Crystal & Space group & Functional & Result \\
\hline
InGa$_{28}$Al$_3$O$_{48}$ & P1, No. 1 & r²SCANh & calculated fundamental gap including spin–orbit effects 4.11 eV; theoretical density 5.82 g/cm^3; formation energy ΔE$_{cp}$ relative to the most competing phases 7 meV per atom \\
MgZn$_{11}$Mo$_{12}$O$_{48}$ & C2, No. 5 & r²SCANh & calculated fundamental gap including spin–orbit effects 3.43 eV; theoretical density 5.67 g/cm^3; formation energy ΔE$_{cp}$ relative to the most competing phases 3 meV per atom \\
Lu31GaO32(O2)16 & Cm & hybrid DFT (HSE06) & calculated fundamental gap including spin–orbit effects 5.39 eV \\
YAg$_8$Ga$_7$Te$_8$S$_8$ & P1, No. 1 & HSEsol & calculated fundamental gap including spin–orbit effects 1.50 eV; theoretical density 5.53 g/cm^3; formation energy ΔE$_{cp}$ relative to the most competing phases 75 meV per atom \\
Ba$_{24}$Pt$_3$Ti$_{20}$SiO$_{72}$ & P3m1, No. 156 & hybrid DFT (HSE06) & calculated fundamental gap including spin–orbit effects 3.37 eV \\
Cu$_8$HfSi$_3$S$_{12}$ & P1, No. 1 & B3LYP & calculated fundamental gap including spin–orbit effects 2.68 eV; theoretical density 4.11 g/cm^3; formation energy ΔE$_{cp}$ relative to the most competing phases 21 meV per atom \\
Sr$_{24}$Sn$_3$CO$_{32}$ & Pm$\bar{3}$m, No. 221 & r²SCANh & calculated fundamental gap including spin–orbit effects 2.45 eV; theoretical density 4.88 g/cm^3; formation energy ΔE$_{cp}$ relative to the most competing phases 231 meV per atom \\
Ag$_{16}$Al$_8$B$_8$SeS$_{31}$ & P1, No. 1 & B3LYP & calculated fundamental gap including spin–orbit effects 3.32 eV; theoretical density 4.09 g/cm^3; formation energy ΔE$_{cp}$ relative to the most competing phases 89 meV per atom \\
Be$_8$Sn$_7$GeAs$_{12}$P$_4$ & P1, No. 1 & r²SCANh & calculated fundamental gap including spin–orbit effects 1.31 eV; theoretical density 4.90 g/cm^3; formation energy ΔE$_{cp}$ relative to the most competing phases 13 meV per atom \\
PbMg7Cd8Te8Se8 & P1 & HSEsol & calculated fundamental gap including spin–orbit effects 1.87 eV; theoretical density 4.98 g/cm^3; formation energy ΔE$_{cp}$ relative to the most competing phases 79 meV per atom \\
Ba$_8$Bi$_{16}$O$_{47}$S & Cm, No. 8 & HSEsol & calculated fundamental gap including spin–orbit effects 2.41 eV; theoretical density 7.09 g/cm^3; formation energy ΔE$_{cp}$ relative to the most competing phases 137 meV per atom \\
B$_{16}$SbAs$_8$P$_7$ & I$\bar{4}$, No. 82 & r²SCANh & calculated fundamental gap including spin–orbit effects 1.63 eV; theoretical density 4.46 g/cm^3; formation energy ΔE$_{cp}$ relative to the most competing phases 65 meV per atom \\
Al$_8$Sb$_7$P & F$\bar{4}$3m, No. 216 & hybrid DFT (HSE06) & calculated fundamental gap including spin–orbit effects 1.04 eV; theoretical density 4.06 g/cm^3; formation energy ΔE$_{cp}$ relative to the most competing phases 35 meV per atom \\
CaZn$_{15}$Ge$_{16}$O$_{48}$ & R3, No. 146 & r²SCANh & calculated fundamental gap including spin–orbit effects 4.30 eV; theoretical density 6.20 g/cm^3; formation energy ΔE$_{cp}$ relative to the most competing phases 28 meV per atom \\
Sr$_{24}$SnGe$_7$O$_{40}$ & Imm2, No. 44 & r²SCANh & calculated fundamental gap including spin–orbit effects 3.92 eV; theoretical density 5.22 g/cm^3; formation energy ΔE$_{cp}$ relative to the most competing phases 46 meV per atom \\
BaCa15Ge16O48 & Cm & r²SCANh & calculated fundamental gap including spin–orbit effects 3.53 eV; theoretical density 5.34 g/cm^3; formation energy ΔE$_{cp}$ relative to the most competing phases 85 meV per atom \\